Q: What does DFT (PBEsol) give for rhenium interfacial diffusion at the coincidence-lattice interface of Mo(110) against Ti-terminated TiN(111) (14:13 supercell match, relative rotation 0.8°, with the strain (0.2% and -2.7%) applied to TiN) (remark: the same calculation in r2SCAN missed its lab check; an idealized interface)?
A: The E(substitutional Re) − E(most stable Re state there) is 0.00 eV, the substitutional rhenium–molybdenum vacancy pair energy relative to the most stable rhenium state there is 2.76 eV and the excess energy of interstitial or interstitialcy Re over the most favorable Re state there is 4.74 eV.